## TiCa3CAs2 (P-6m2)
DFT-PBEsol results
volume per atom: 22.3 Å^3/atom